Simulation summary

## intermetallic FeCo₂Sn₃ (space group No. 51), (010) surface
r2SCAN results
specific surface energy: 0.90 J m⁻²

## intermetallic Li₂Nd₃In₄ (space group No. 12), (112) surface
r2SCAN results
specific surface energy: 0.88 J m⁻²